transition-state theory on r2SCAN+rVV10 predicts that the reaction SiH4(g) → SiH3* + H* (dissociative adsorption) at the two atoms of one dimer (bare Si and bare Si) on Cl/Si(001)-(2×1), Cl-covered everywhere but the reaction site (2.36 nm² simulation cell) (remark: this method missed its lab check on barriers) has a log rate (base 10, s⁻¹ per free site) with the gas at 1 Torr as the initial state, at 400 °C of 4.6, a log rate (base 10, s⁻¹ per free site) with the gas at 1 Torr as the initial state, at 600 °C of 4.2, a log rate (base 10, s⁻¹ per free site) with the gas at 1 Torr as the initial state, at 800 °C of 4.0, a log rate (base 10, s⁻¹ per free site) with the gas at 1 Torr as the initial state, at 1000 °C of 3.9, a log k (base 10, s⁻¹) referenced to the adsorbed state, T = 400 °C of 10.7 and a log k (base 10, s⁻¹) referenced to the adsorbed state, T = 600 °C of 11.1.
r2SCAN on r2SCAN+rVV10 geometries predicts that a surface Ru atom (bonded to 2 H and 9 Ru; 0.1 Å below the adsorbate-free surface's top heavy atom) beside intact adsorbed NH2 on Ru(0001), with a full layer of H in fcc hollows (coverage 0.99 per nm²) (remark: at best metastable, as a reacted form is lower; a bond of the surface opens) has a Q_Bader of Ru (ground state) of 0.15 e and a Bader charge of Ru with the core hole (hole charge included) of -0.17 e.
harmonic transition-state theory on RPBE//rev-vdW-DF2 gives the NH3* + I* -> NH2* + HI* step on the Al-terminated Al3Ti(110) slab a log10 kb (s⁻¹ per site, unit coverages) at 300 °C of 8.9.
DFT-r2SCAN gives Ru migration by the vacancy mechanism in TiC (space group Fm-3m) (on Ti's site, paired with a vacancy of Ti) (remark: not checked against measurements) an Eb(solute–vacancy), with Eb > 0 for attraction of 0.66 eV.
PBE0-D3(BJ)/SMD//B3LYP-D4 predicts that attack by H3PO4(aq) on the SiON model cluster Si(OSiH3)3-NHSiH3 with rupture of the Si–N bond (3 added explicit waters, c(etchant) = 1 mol/L, along the associative path) (remark: this method missed its lab check; ωB97M-V's Si-N barriers are far below those from measured etch rates) has a maximum Gibbs energy rise from the reactants or any minimum to a later transition state at 25 °C of 56.6 kJ/mol and a per-bond log10 TST rate (rate in s⁻¹) for 1 M etchant at T = 25 °C of 2.9.
transition-state theory on r2SCAN+rVV10 gives the reaction GeH3* + H* → GeH2* + H2(g) (elimination from an adsorbed fragment; the group's H leaves with the other site's H) at two bonded surface atoms (Ge-GeH3 and Ge-H) on otherwise hydrogen-covered silicon (110) surface (1.25 nm² simulation cell) (remark: not checked against measurements; may be too high, as the path was followed without spin) a log10[k(400 °C)/s⁻¹] of -1.5, a log10[k(600 °C)/s⁻¹] of 1.8, a log10[k(800 °C)/s⁻¹] of 4.0 and a log10[k(1000 °C)/s⁻¹] of 5.4.
ωB97M-V//ωB97X-D3(BJ) predicts that gas-phase abstraction from SiH3N(CH3)2 by CH3 to form SiH2N(CH3)2 and CH4 (remark: this method missed its lab check on activation energies) has an activation enthalpy ΔH‡ at 298 K for the doublet pathway from isolated reactants of 31.5 kJ/mol.
DFT-HSE06 predicts that tetragonal (P42/nmc) ZrO2 with Y on 12.5% of the cation sites and compensating vacancies on 3.12% of the O sites, with the dopants clustered on neighbouring sites (Zr28Y4O62 supercell, cell shape and volume relaxed to zero stress) has a mean optical dielectric constant of 4.59.
ωB97M-V/C-PCM//B3LYP-D4 predicts that the aqueous cleavage of the Ge-O bond of GeH(GeH3)2-OH (a cluster model of germanium) by HF2⁻ (3 further explicit waters, etchant at 1 mol/L, an alternative to the lowest path found, associative path) (remark: this method missed its lab check; rough, as a constrained structure stands in for a saddle) has a maximum Gibbs energy rise from the reactants or any minimum to a later transition state at 25 °C of 64.4 kJ/mol.
BEEF-vdW on rescaled rev-vdW-DF2 geometries predicts that a single W-for-Ru substitution 1.3 Å under the terminating Al plane of RuAl(100) (remark: the same calculation in rev-vdW-DF2 missed its lab check on pure metals) has an E_f(W_Ru) with respect to solid W and Ru of 2.26 eV and a solute segregation energy (zero at the corresponding site 4.3 Å deep, negative where this site is more stable) of 0.92 eV.
rev-vdW-DF2 predicts that 5-atom Cu cluster on α-SiO2(101) (cristobalite) with a surface F density of 4.9 nm⁻² (lowest-energy isomer identified, without surface reaction) (remark: the same calculation in r2SCAN+rVV10 missed its lab check; the program warned about an electronic state) has an island binding energy per atom with respect to well-separated adatoms (> 0 if bound) of 1.62 eV, an adatom detachment energy (one atom, final state an isolated adatom) of 1.93 eV, an E_form per atom (vs. bulk metal) of 1.83 eV, a mean adsorption energy per atom relative to free atoms (positive = exothermic) of 1.77 eV and a binding energy relative to separate adsorbed clusters of 3 and 2 atoms (positive if bound) of 2.12 eV.
ωB97M-V//ωB97X-D3(BJ) predicts that the gas-phase dissociation IrMeCl2⁺ → IrMeCl⁺ + Cl (remark: not checked against measurements; a ground state's spin is unsure) has an E_diss at 0 K of 2.81 eV.
HSE06 on r2SCAN+rVV10 geometries predicts that a free-standing (100) slab of polar orthorhombic (Pca21) ZrO2 with 6 cation layers (polar c axis, +1.5% in-plane biaxial strain, unpassivated) (remark: not checked against measurements; it may have no barrier to the lower form; only metastable) has a γ_surf (mean of both faces, relative to the equally strained crystal) of 1.37 J/m², an energy relative to the unstrained bulk monoclinic (P21/c) phase of 463.4 meV per cation and a magnitude of the vacuum-level step across the film of 0.00 eV.
DD-RSH-CAM gives a zirconium substitutional on germanium in cristobalite-like GeSe2 (space group No. 122) (remark: a further charge may be stable) a lowest thermodynamically stable charge state of -2 e.
DFT-HSE06 gives an arsenic substitutional on oxygen in α-Al2O3 (space group No. 167) (charge 0, spin 1/2, about C2 symmetry, nucleus: O with 4 Al at 1.80 to 2.17 Å, 2.82 Å from the atom with the most spin, mean of 2 alike) a p-orbital spin population in the atom's PAW sphere of 0.008 electrons.
LAK on r2SCAN geometries gives an In atom (bonded to 5 O; 3.93 Å from the defect) at an O vacancy (charge 0; the missing O was bonded to 1 Ga and 2 Zn; nearest metals Zn at 1.6 Å, Ga at 1.6 Å, Zn at 2.2 Å, Zn at 2.6 Å and Ga at 3.3 Å) in amorphous In-Ga-Zn oxide (In:Ga:Zn = 1:3:6) (remark: such values missed their lab check, which had only other elements; a learned potential made the glass) a ¹¹⁵In NMR quadrupolar coupling parameter C_Q of 147 MHz.
DFT-r2SCAN gives migration of the tungsten interstitial in Ta4N3 (space group No. 139) (alloy with an ordered atomic arrangement) a Bader charge on W at the saddle point of -0.05 e, a transition-state tungsten magnetic moment of 0.0 μ_B, a V_rel (saddle point) of 25.8 Å3, a d_min(W-N) at the TS of 2.20 Å and a d_min(W-Ta) at the TS of 2.36 Å.
RPBE//rev-vdW-DF2 predicts that CH3CHCH adsorbed on Al-terminated γ-TiAl(110) (remark: the same calculation in rev-vdW-DF2 missed its lab check) has a formation energy ΔEf with respect to gaseous CH4 and H2 of 3.45 eV.
ωB97M-V//ωB97X-D3(BJ) predicts that the gas-phase dissociation SiHCl2I⁻ → SiHClI⁻ + Cl (remark: not checked against measurements) has an E_diss at 0 K of 2.91 eV.
r2SCAN+rVV10 gives a single Ru adatom on the Cu_0.75Ir_0.25 top layer of Cu(111) (remark: the added element's arrangement is assumed) a ΔEex (exchange with a surface atom) of -1.067 eV.
scalar-relativistic PBE0 gives a single gas-phase pair of neutral Be and Sr atoms (lowest-energy state found, zero impact parameter, as a function of c.m. collision energy) (remark: not checked against measurements) a distance of closest approach at 1 eV of 2.337 Å, a distance of closest approach at 3 eV of 1.895 Å, a distance of closest approach at 10 eV of 1.408 Å, a distance of closest approach at 30 eV of 1.090 Å, a distance of closest approach at 100 eV of 0.787 Å and a distance of closest approach at 300 eV of 0.543 Å.
HSE06 on r2SCAN+rVV10 geometries predicts that a heterostructure of monolayer WS2 on polar monolayer CuBiP2S6 (2×2 WS2 on the Cu-free side of a 1×1 polar layer, the latter strained to match with its dipole pointing away from the interface) (remark: not checked against measurements) has a valence band maximum relative to the vacuum above (at Γ in the supercell's folded zone) of -6.091 eV, a fraction of the VBM probability density in layer 1 from the bottom of 6 %, a fraction of the VBM probability density in layer 2 from the bottom of 94 %, a conduction band minimum relative to the vacuum above (at K in the supercell's folded zone) of -3.956 eV, a projected weight of the lowest-energy conduction band state on layer 1 from the bottom of 90 % and a projected weight of the lowest-energy conduction band state on layer 2 from the bottom of 10 %.
r2SCAN+rVV10 gives GaCl3 adsorbed on single-layer MoS2 without a substrate (adsorbed as the whole molecule, 0.72 per square nanometre) an adsorbate net charge from Bader analysis of -0.09 e and a shift in the local vacuum level above the surface upon adsorption of 0.63 eV.
LAK on r2SCAN geometries gives an O atom (bonded to 2 In and 1 Zn; 2.94 Å from the defect) at an O vacancy holding one H (charge +1; as H on metal; the missing O was bonded to 2 In and 2 Ga; nearest metals Ga at 1.8 Å, In at 2.1 Å, Ga at 2.3 Å, In at 2.5 Å and In at 3.6 Å) in a-InGaZnO4 model prepared by cooling at 270 K/ps (remark: such values missed their lab check; a learned potential made the glass) a ¹⁷O NMR quadrupolar coupling parameter C_Q of 5.66 MHz.